Compound & System & Method & d$_{min}$(O–Mo), adsorbate O to surface Mo [angstrom] & Maximum C-H bond length within the adsorbate [angstrom] & r(C–C) within the adsorbate [angstrom] & Carbon–oxygen bond length in the adsorbate [angstrom] & Oxygen–hydrogen bond length in the adsorbate [angstrom] \\
\hline
CH$_3$CH$_2$OH on CO-precovered Mo(110) (10.7 CO/nm²) & 1.12 nm² surface supercell & rev-vdW-DF2 & 2.21 & 1.10 & 1.51 & 1.48 & 0.98 \\